Calculated properties

Hf₃IrPdIn₃ (space group P6̄), on the lattice of Ti3IrPdIn3 | PBEsol | near-Fermi-level density of states (DOS, window half-width ≈ 0.2 eV) 0.485 states/eV per atom
A15 V₃Pt, -2% uniaxial strain along [111] | PBEsol | near-Fermi-level density of states (DOS, window half-width ≈ 0.2 eV) 1.423 states/eV per atom | energy relative to the unstrained structure 4.036 meV atom⁻¹ | uniaxial stress (tension positive) -4.761 GPa
ordered Zn₀.₅Cd₀.₅Bi₄ (space group P1̄) | SCAN+rVV10 (remark: doubtful) | near-Fermi-level density of states (DOS, window half-width ≈ 0.2 eV) 0.337 states/eV per atom
TiPtGe (space group P2₁/m) | LDA | near-Fermi-level density of states (DOS, window half-width ≈ 0.2 eV) 0.719 states/eV per atom
Nb₂C (space group P3̄m1), +2.4% shear strain between [1-100] and [11-20] | r²SCAN | near-Fermi-level density of states (DOS, window half-width ≈ 0.2 eV) 0.331 states/eV per atom | mean magnitude of the group velocity on the Fermi surface 3.328 10⁵ m/s | energy relative to the unstrained structure 3.548 meV atom⁻¹ | τ 3.303 GPa
Pt₇Cu (space group Fm3̄m), +2% uniaxial strain along [111], other dimensions held | LDA | near-Fermi-level density of states (DOS, window half-width ≈ 0.2 eV) 1.270 states/eV per atom
ScIrNiGa (space group P6₃mc) | HSE06 | near-Fermi-level density of states (DOS, window half-width ≈ 0.2 eV) 0.356 states/eV per atom
Ti3SiC (space group Cmcm) | r²SCAN | near-Fermi-level density of states (DOS, window half-width ≈ 0.2 eV) 0.586 states/eV per atom | arithmetic mean of the Voigt and Reuss shear moduli 115.4 GPa | E_Hill 283.4 GPa | Poisson's ratio (Hill) 0.228 | longitudinal sound velocity v_l (polycrystalline) 8.517 km/s | isotropic aggregate V_S 5.056 km/s